Computed values

Formula; System; Theory; Remark; Result
Y2Si2O7 in the amorphous state; one N2 molecule; transition-state theory on rev-vdW-DF2 on r2SCAN+rVV10 geometries; "not checked against measurements; a learned potential made the glass; uncertain by an order of magnitude or more; a real film may be far more permeable; in some cells a lower path may be missing"; "median log10 gas permeability over 5 cells (mol·m⁻¹·s⁻¹·Pa⁻¹, dilute limit, 25 °C) -71.6; median log10 gas permeability over 5 cells (mol·m⁻¹·s⁻¹·Pa⁻¹, dilute limit, 200 °C) -50.9; median log10 gas permeability over 5 cells (mol·m⁻¹·s⁻¹·Pa⁻¹, dilute limit, 400 °C) -40.4; median log10 gas permeability over 5 cells (mol·m⁻¹·s⁻¹·Pa⁻¹, dilute limit, 900 °C) -29.7"
amorphous HfAl2O5; one triplet O2 molecule; transition-state theory on rev-vdW-DF2 on r2SCAN+rVV10 geometries; "not checked against measurements; a learned potential made the glass; the search can miss sites where the gas takes an electron or reacts; for the intact gas, which may also react with the glass; uncertain by an order of magnitude or more; a real film may be far more permeable; in some cells the gas is partly an ion, which semilocal DFT favours, or the barrier is only a lower bound for its path, or a lower path may be missing, or some of the gas's spin passes to the glass, or one of the path's saddles is unconfirmed, so the barrier may be too low, or what the saddle joins is unconfirmed, or the top is approximate, as no saddle converged, or another electronic state may be lower"; "median log10 gas permeability over 5 cells (mol·m⁻¹·s⁻¹·Pa⁻¹, dilute limit, 25 °C) -76.3; median log10 gas permeability over 5 cells (mol·m⁻¹·s⁻¹·Pa⁻¹, dilute limit, 200 °C) -53.9; median log10 gas permeability over 5 cells (mol·m⁻¹·s⁻¹·Pa⁻¹, dilute limit, 400 °C) -42.5"
Na2Si2O5 in the amorphous state; one H2 molecule; transition-state theory on rev-vdW-DF2 on r2SCAN+rVV10 geometries; "not checked against measurements; a learned potential made the glass; uncertain by an order of magnitude or more; a real film may be far more permeable; in some cells the top is approximate, as no saddle converged, or one of the path's saddles is unconfirmed, so the barrier may be too low, or a lower path may be missing"; "median log10 gas permeability over 5 cells (mol·m⁻¹·s⁻¹·Pa⁻¹, dilute limit, 25 °C) -27.3; median log10 gas permeability over 5 cells (mol·m⁻¹·s⁻¹·Pa⁻¹, dilute limit, 200 °C) -22.2; median log10 gas permeability over 5 cells (mol·m⁻¹·s⁻¹·Pa⁻¹, dilute limit, 400 °C) -19.6"
organosilicate glass (SiCOH) with CH3/Si = 1/3 (Si30C10O55H30 model); one NH3 molecule, in the limiting constriction of one cell, whose centre lies 1.11 Å from the nearest atom of the undistorted network, shortest contact 2.08 Å for H···H; transition-state theory on r2SCAN+rVV10; "not checked against measurements; the glass is a bond-switching model; may hold only below about 10^5 Pa; a lower path may be missing; the top is approximate, as no saddle converged; uncertain by an order of magnitude or more; a real film may be far more permeable"; log10 of that cell's dilute-gas permeability in mol/(m s Pa) at 25 °C -19.9